Calculated properties

hexagonal NiCoIn [P63/mmc]; r2SCAN; DOS within ~0.2 eV of E_F: 1.068 states/eV per atom; spin polarization near the Fermi level: -60.93 %; largest local spin magnetic moment μ_spin: 1.532 μ_B
NiSi2 [Fm-3m], at 3 GPa; r2SCAN; DOS within ~0.2 eV of E_F: 0.270 states/eV per atom; mean Fermi speed: 7.108 10⁵ m/s
cubic LiMg2Ge [Fm-3m]; PBE; DOS within ~0.2 eV of E_F: 0.488 states/eV per atom; mean Fermi speed: 7.788 10⁵ m/s; polarization-averaged intraband plasma energy: 6.605 eV; product of resistivity and electron mean free path, averaged over directions: 9.104 10⁻¹⁶ Ω m²
Sc2RuFeO6 [R3]; PBEsol; DOS within ~0.2 eV of E_F: 0.563 states/eV per atom; spin polarization near the Fermi level: 37.13 %; largest local spin magnetic moment μ_spin: 3.539 μ_B
monoclinic ordered NiSi0.25Ge0.75 [Pm], -1% uniaxial strain parallel to [010]; PBEsol; DOS within ~0.2 eV of E_F: 0.271 states/eV per atom; strain energy E_s: 0.504 meV/atom; uniaxial stress (tension positive): -1.234 GPa
tetragonal CuInBi [I4mm], in the CuInSn lattice; rev-vdW-DF2 (remark: doubtful); DOS within ~0.2 eV of E_F: 0.400 states/eV per atom; mean Fermi speed: 9.186 10⁵ m/s
rhombohedral PbSi4C2Ge3 [R3m], -2.4% equibiaxial strain in (0001); LDA; DOS within ~0.2 eV of E_F: 0.297 states/eV per atom
PbGe [F-43m]; WC; DOS within ~0.2 eV of E_F: 0.176 states/eV per atom; mean Fermi speed: 8.396 10⁵ m/s
orthorhombic TiVGe2Si2 [F222], +1.6% strain along the [100] axis, no transverse cell relaxation; LDA; DOS within ~0.2 eV of E_F: 0.382 states/eV per atom
ZrTiSi4 [Amm2]; PBE; DOS within ~0.2 eV of E_F: 0.228 states/eV per atom
omega-elemental tantalum [P6/mmm]; PBEsol (remark: doubtful: the average over energy may be far from the value at the Fermi level itself, and can even change the other way); DOS within ~0.2 eV of E_F: 1.040 states/eV per atom
hexagonal Ru2Si [P-62m], 5 GPa; r2SCAN; DOS within ~0.2 eV of E_F: 0.646 states/eV per atom
RuO2 [P42/mnm]; r²SCAN+rVV10; DOS within ~0.2 eV of E_F: 0.481 states/eV per atom
hexagonal TiNbN2 [P-6m2], 4 GPa; LDA+SOC; DOS within ~0.2 eV of E_F: 0.456 states/eV per atom; mean Fermi speed: 3.688 10⁵ m/s
hexagonal TaTiS4 [P-6m2]; revPBE; DOS within ~0.2 eV of E_F: 0.483 states/eV per atom
orthorhombic NbAl [Cmme]; PBEsol (remark: doubtful: it relaxed to a cell whose proportions differ from the given one's by over 8%); DOS within ~0.2 eV of E_F: 0.513 states/eV per atom; mean Fermi speed: 4.889 10⁵ m/s
CsCl-type CaCd, in the CaIn lattice; PBE; DOS within ~0.2 eV of E_F: 0.688 states/eV per atom; mean Fermi speed: 6.843 10⁵ m/s
hexagonal WSbCl [P-6m2], 1 GPa; PBEsol; DOS within ~0.2 eV of E_F: 0.718 states/eV per atom
trigonal HfZrNbS6 [P3m1], +2.4% equibiaxial strain in (0001); PBE+D3(BJ); DOS within ~0.2 eV of E_F: 0.323 states/eV per atom; strain energy E_s: 11.71 meV/atom; average in-plane stress (tensile positive): 3.782 GPa
HfVSe2Te2, sheet, +2% uniaxial strain along a shortest lattice vector; PBE; DOS within ~0.2 eV of E_F: 0.564 states/eV per atom; spin polarization near the Fermi level: 73.88 %; largest local spin magnetic moment μ_spin: 1.448 μ_B; strain energy E_s: 2.391 meV/atom; uniaxial membrane stress (negative in compression): 0.884 N/m
B2 MgAu [Pm-3m]; r²SCAN+D4; DOS within ~0.2 eV of E_F: 0.266 states/eV per atom; mean Fermi speed: 14.10 10⁵ m/s
orthorhombic Pt3Mg3Sn2 [Pmm2]; PBE; DOS within ~0.2 eV of E_F: 0.381 states/eV per atom
theta-dinickel silicide [P63/mmc]; r2SCAN; DOS within ~0.2 eV of E_F: 0.534 states/eV per atom
bct indium metal; PBE; DOS within ~0.2 eV of E_F: 0.460 states/eV per atom; mean Fermi speed: 14.37 10⁵ m/s